MACE-MPA-0 (machine-learned potential) run on Ta4Ru2N3 (space group C2/m) (remark: without LO-TO splitting) finished: highest-frequency Γ mode without LO–TO splitting = 509 cm^-1
Stillinger-Weber (force field) run on rhombohedral CdHgSSe (space group R3m, No. 160) finished: bulk elastic modulus = 57 GPa
PET-OMat-S (machine-learned potential) run on monoclinic HfTi2VO8 (space group P2, No. 3), -1% uniaxial strain along [010] finished: V/N = 12.3 Å³/atom
GW (G0W0 from PBE) run on orthorhombic AuCuO (space group Cmme, No. 67), at 3 GPa (remark: doubtful: the gap is so narrow that the bands may be crossed or inverted) finished: calculated lowest direct band-gap energy E_dir = 0.065 eV
PBEsol run on LiLaIn6 (space group P4/mmm), +1% uniaxial strain along [110] finished: d_max from La to its first coordination shell = 3.348 Å
r²SCAN run on orthorhombic SnGeSi (space group Imma, No. 74) (remark: doubtful) finished: electronic DOS in a window of about ±0.2 eV centered on the Fermi energy = 0.030 states/eV per atom
PBE+D3(BJ) run on 2H-aluminum nitride finished: calculated lowest direct band-gap energy E_dir = 4.194 eV; vs measured: band gap = 6.28 eV (wurtzite, 300 K)
LDA run on tetragonal Ta4PBr (space group P4mm, No. 99) finished: electronic DOS in a window of about ±0.2 eV centered on the Fermi energy = 0.649 states/eV per atom
PBEsol run on tetragonal SnSi7Ge8 (space group P-4m2, No. 115) finished: c33 = 129.2 GPa, c44 = 62.41 GPa, Poisson's ratio from the Hill-averaged bulk and shear moduli = 0.226, empirically estimated Vickers hardness = 7.868 GPa, longitudinal sound speed in the polycrystalline material = 5.929 km s⁻¹, polycrystalline transverse sound velocity = 3.528 km s⁻¹
r2SCAN+D3(BJ) run on rhombohedral BAlAsSb (space group R3m, No. 160) finished: formation enthalpy = -0.05 eV atom⁻¹
MACE-MPA-0 (machine-learned potential) run on monoclinic Cu2H2OS (space group Pm, No. 6), +0.8% biaxial strain in the (001) plane finished: strain energy per atom = 0.258 meV atom⁻¹, avg. in-plane stress (+ = tension) = 0.420 GPa
PBEsol run on orthorhombic Mn5FeSn2 (space group Amm2, No. 38), +2% uniaxial strain along [010], other dimensions held finished: electronic DOS in a window of about ±0.2 eV centered on the Fermi energy = 0.822 states/eV per atom, spin polarization near E_F = 18.45 %, maximum local spin moment = 1.671 μ_B, strain energy per atom = 4.357 meV atom⁻¹, longitudinal stress in uniaxial tension (+) or compression (−) = 5.025 GPa